Computed values

## gaseous C2H5I, name: iodoethane
r²SCAN-D4//ωB97X-D3(BJ) results
remark: not checked against measurements
AEA (anion consists of loosely bound fragments): 0.97 eV
negative-ion vertical detachment energy (ion made up of loosely held fragments): 2.96 eV

## H_O in a-InGaZnO4 (cooling rate 270 K/ps), mean over 4 sites with 1 In + 1 Ga + 2 Zn around the site
hybrid DFT (HSE06) results
remark: a learned potential made the glass; not checked against measurements
ΔE per H for filling the vacancy from H2(g), q = 0 (empty) → +1 (filled), EF = E_CBM (negative = favorable): -0.53 eV
ΔE per H for filling the vacancy from H2(g), q = +2 (empty) → +1 (filled), EF = E_CBM (negative = favorable): -0.78 eV

## unsupported (-101) nanosheet comprising 8 cationic layers of m-HfO2 (P21/c), at -3% biaxial strain, bare
HSE06 on r²SCAN+rVV10 geometries results
remark: not checked against measurements
specific surface energy (mean of both faces, relative to the equally strained crystal): 1.39 J/m2
relative energy (unstrained monoclinic P21/c bulk taken as zero): 420.3 meV per cation
parent-crystal energy at the film's strain, referenced to the bulk monoclinic P21/c phase at zero strain: 66.9 meV per cation
magnitude of the vacuum-level step across the film: 0.00 eV

## a-SiO2 with a surface OH coverage of 4.1 per nm², reaction [C2H2N3]* + HfCl4 → Cl* + [C2H2N3]HfCl3 at a full inhibitor layer of 1,2,4-triazole (bound by triazole + OH* → C2H2N3* + H2O; 3.4 per nm²), 1.45 nm² cell, gas at 10 Pa
transition-state theory on HSE06-D3(BJ)//r²SCAN+rVV10 results
remark: not checked against measurements; an unconfirmed saddle; one patch of a glass that a learned potential made; the slab has a lower form; with estimated vibrations
Arrhenius activation energy of the surface reaction starting from the adsorbed state at 250 °C: 1.84 eV
log10(k/s⁻¹) from the adsorbed state at 250 °C: -4.6
common logarithm of the rate coefficient for the reverse process (per second) at 250 °C: 2.8
log10 of the reaction probability at 250 °C: -7.6

## reaction COH* → OH* + C* on Sc/Si-terminated ScSi(010) (axes c < a < b)
RPBE//rev-vdW-DF2 results
remark: the program warned about an electronic state; no saddle, as the path falls straight to the products
ΔE_max of the proposed path vs. adsorbed reactant: 0.00 eV

## NH2 adsorbate layer on the Si termination of HfSi(210) (axis convention b < c < a), 1.07 nm² cell
rev-vdW-DF2 results
remark: not checked against measurements; the surface itself rearranges
mean formation energy per adsorbate at 9.4 per nm², against NH3(g) and H2(g): -0.58 eV

## MgO (space group Fm-3m), Zn_i, charge +2, no free-carrier scattering, 1e20 defects/cm³
r²SCAN + T-matrix and Boltzmann transport results
remark: this method missed its lab check on dopants that give free carriers; the defect's scattering is probably a little low
avg. phonon-defect relaxation rate 1/τ_def (f = 2 THz): 510 ns⁻¹
avg. phonon-defect relaxation rate 1/τ_def (f = 3 THz): 790 ns⁻¹
avg. phonon-defect relaxation rate 1/τ_def (f = 4 THz): 350 ns⁻¹
avg. phonon-defect relaxation rate 1/τ_def (f = 6 THz): 350 ns⁻¹
avg. phonon-defect relaxation rate 1/τ_def (f = 8 THz): 190 ns⁻¹
avg. phonon-defect relaxation rate 1/τ_def (f = 12 THz): 310 ns⁻¹

## bare Ru(0001) surface, surface Ru atom (bonded to 9 Ru, and to C of the adsorbate; level with the adsorbate-free surface's top heavy atom; one of 3 alike) beside the adsorbed product of the step Pt(MeCp)Me3 → C9H15Pt* + H* (Pt(MeCp)Me3 dissociates at a C-H bond of the ring's methyl), coverage 0.99 per nm²
RPBE ΔSCF on r²SCAN+rVV10 geometries results
remark: its lab check passed, but had no case like this; the product may have lower forms
Ru 3d5/2 BE (vs. EF, one-point calibration to experiment): 279.73 eV
Ru 3d5/2 chemical shift referenced to the substrate's own Ru 3d5/2 line: -0.27 eV